{"compound": "monoclinic K2BH4", "space_group": "P2_1/m", "method": "DFT-r2SCAN", "shear modulus G [GPa]": 3, "Young's modulus of elasticity [GPa]": 8}
{"compound": "ThNiSi", "space_group": "I41md", "method": "DFT-r2SCAN", "net magnetic moment μ [μB/atom]": 0.00}
{"compound": "monoclinic Ba2SiTe4", "space_group": "P2_1/m", "method": "DFT-HSE06", "calculated lowest direct bandgap [eV]": 1.90, "bandgap calculated with spin–orbit coupling (SOC) [eV]": 1.67}
{"compound": "rhombohedral intermetallic La2Al17", "space_group": "R-3m", "method": "DFT-r2SCAN", "formation energy [eV per atom]": -0.18}
{"compound": "monoclinic MnAgAs2O7", "space_group": "C2", "method": "DFT-HSE06", "formation energy [eV per atom]": -1.22}
{"compound": "tetragonal intermetallic Zr2MoIn", "space_group": "P4/mmm", "method": "PBEsol+DMFT at 600 K with a fixed double counting", "magnetic-ion contribution to the states at the poorer edge of the DMFT gap (0 if there is no gap or a wide band sets it) [%]": 0.00}
{"compound": "hexagonal tantalum nitride TaN", "space_group": "P-62m", "method": "DFT-r2SCAN", "formation energy [eV per atom]": -1.36, "experiment": "TaN (phase not stated): formation enthalpy -58.2 kcal/mol (298 K)"}
{"compound": "orthorhombic molybdenum manganese boride MoMnB3", "space_group": "Cmcm", "method": "DFT-r2SCAN", "formation energy [eV per atom]": -0.35}
{"compound": "α-V2Sr2O7", "space_group": "P-1", "method": "r2SCAN+U", "bulk elastic modulus [GPa]": 58}
{"compound": "RhPdSn", "space_group": "Pnma", "method": "DFT-r2SCAN", "bulk elastic modulus [GPa]": 169}
{"compound": "Cs3Mg2F7", "space_group": "I4/mmm", "method": "diffusion Monte Carlo on cohesion (with LDA's fixed nodes)", "DMC cohesive energy [eV per atom]": 4.38}
{"compound": "NdPtAl3", "space_group": "I4mm", "method": "r2SCAN+rVV10", "density [g cm⁻³]": 7.10, "energy above the convex hull of competing phases [meV atom⁻¹]": 7, "electronic DOS g(EF) [per eV per atom]": 0.43}
{"compound": "CuInSiTe4", "space_group": "I-4", "method": "r2SCAN+rVV10", "bulk elastic modulus [GPa]": 38}
{"compound": "hexagonal palladium niobium sulfide PdNb3S6", "space_group": "P6_322", "method": "DFT-r2SCAN", "shear modulus G [GPa]": 30, "Young's modulus of elasticity [GPa]": 81}
{"compound": "Fe7Ni3", "space_group": "C2/m", "method": "DFT-r2SCAN", "bulk elastic modulus [GPa]": 186}
{"compound": "rhombohedral Sb8Se3", "space_group": "R-3m", "method": "rev-vdW-DF2", "net magnetic moment μ [μB/atom]": 0.00}
{"compound": "(102)-oriented tetragonal zinc indium tin phosphide ZnIn2SnP4 surface", "space_group": "I-42m", "method": "r2SCAN+rVV10", "surface energy [J/m2]": 0.91}
{"compound": "(104)-oriented tetragonal intermetallic Sc4FeAl3 surface", "space_group": "P4/mmm", "method": "DFT-r2SCAN", "WF [eV]": 3.78}
{"compound": "BaIn2Te4", "space_group": "Cccm", "method": "DFT-HSE06", "calculated lowest direct bandgap [eV]": 1.84, "bandgap calculated with spin–orbit coupling (SOC) [eV]": 1.40}
{"compound": "Fe(C4H8O2)Cl2·2H2O", "space_group": "P21/c", "system": "(001) surface", "method": "r2SCAN+rVV10", "surface energy [J/m2]": 0.27}
{"compound": "hexagonal intermetallic Nb2FeCo3", "space_group": "P6_3/mmc", "method": "DFT-r2SCAN", "bulk elastic modulus [GPa]": 185}
{"compound": "rhombohedral chromium manganese nickel silicide Cr3Mn3Ni16Si7", "space_group": "R3m", "method": "DFT-r2SCAN", "volume per atom [Å^3/atom]": 11.6}
{"compound": "monoclinic SnCdAg2Se2S2", "space_group": "C2", "method": "DFT-r2SCAN", "shear modulus G [GPa]": 14, "Young's modulus of elasticity [GPa]": 38}
{"compound": "(02-21)-oriented trigonal intermetallic Mn2Ga3 surface", "space_group": "P-3m1", "method": "DFT-r2SCAN", "surface energy [J/m2]": 1.22}